Simulation summary

Formula; Functional; Remark; Base-10 logarithm of the binding constant K at 25 °C; Standard Gibbs free energy of reaction at 25 °C [kJ/mol]
the aqueous equilibrium [Ag(H2O)4]⁺ + Cl⁻ ⇌ [AgCl(H2O)3] + H2O; ωB97M-V/SMD//B3LYP-D4 with 12 explicit outer waters; "this method missed its lab check; the method's mean absolute error on like measurements is 1.8 log units"; 2.0; -11.4